| crystal | symmetry | case | theory | remark | result |
|---|---|---|---|---|---|
| Cu₄Si₆Zr₃ | I4/mmm | - | r2SCAN meta-GGA | - | net moment 0.00 μB per atom |
| Cu₂PbS₄Si | Cc | - | r2SCAN meta-GGA | - | net moment 0.00 μB per atom |
| F₆MgRe | R-3 | - | r2SCAN meta-GGA | - | elongation of the equilibrium shape 1.09; flatness of the equilibrium shape 1; mean surface energy of the equilibrium shape 0.46 J/m²; formation energy of a 5 nm particle -2.850 eV per atom |
| magnesium-doped CuAlO₂ with a dopant concentration of 10^20.1 cm⁻³, annealed at 500 °C after growth at 500 °C, an anion share of 1, a copper share of 0.5 and a hydrogen partial pressure of 10^−2 bar | - | - | r²SCAN | hydrogen from H2 or its compound with the anion, whichever gives it the lower chemical potential | log10 of the holes per cm³ 17.74; log10 of the solubility per cm³ 21.16; supersaturation -0.349 eV |
| AlGaS₃ | P-3m1 | - | HSE06 hybrid DFT | - | theoretical least direct gap 2.88 eV |
| AsI₃Zn₃ | Pm | - | r2SCAN meta-GGA | - | density 4.95 g/cm³; energy above competing phases -6 meV/atom; cohesive energy 2.13 eV/atom |
| OsAl3 | P42/mnm | - | r2SCAN meta-GGA | - | density 6.40 g/cm³; energy above competing phases 64 meV/atom; cohesive energy 5.18 eV/atom |
| F₆KKr₂P | Fm-3m | - | r2SCAN meta-GGA | - | density 3.11 g/cm³; energy above competing phases 56 meV/atom; cohesive energy 3.30 eV/atom |
| Ga-doped Si (10^20.4 cm⁻³) grown at 1200 °C | - | - | r²SCAN | - | log10 of the holes per cm³ 20.40; supersaturation -0.0676 eV |
| NaVMoO6 | P21/m | - | r²SCAN+rVV10 | - | energy of formation -2.35 eV per atom |
| KPZn | P-6m2 | - | the study of doping limits (r²SCAN, against HSE06's band edges) | - | p-type doping limit above the valence-band top -0.88 eV; n-type doping limit below the conduction-band bottom -0.59 eV |
| AlMoO₈Re | Cm | - | r2SCAN meta-GGA | - | density 4.68 g/cm³; energy above competing phases 11 meV/atom; cohesive energy 5.79 eV/atom |
| AlF₄Na | Cmcm | element: Na, temperature: 600, vacancies: 2 | PET-MAD corrected by r²SCAN, by classical dynamics | - | log ionic conductivity of Na (or its upper limit) at 600 K with 2% of its sites empty -1.74 log₁₀ of S/cm |
| (t-Bu)2MeSiOMe at 350 °C | - | - | PBE-D3 | - | saddle energy on oxide 1.02 eV; reaction energy on oxide -0.35 eV; log10 of the slower surface's coated share -3.49 |
| KLaNaNbO₅ | P4/nmm | Oᵢ defect | r2SCAN meta-GGA | - | binding energy of one added O atom -0.53 eV; volume that one added O atom takes up 10.0 Å³; change of the cell's net moment with one O atom added 0.00 μB |
| L10 AgAu | P4/mmm | (101) surface | r2SCAN meta-GGA | - | work function 4.75 eV |